| crystal | space group | theory | Re(ε) at 633 nm | ε2 at 633 nm |
|---|---|---|---|---|
| SrNi2Cu3 intermetallic | P6/mmm | r2SCAN meta-GGA | -4.5 | 14 |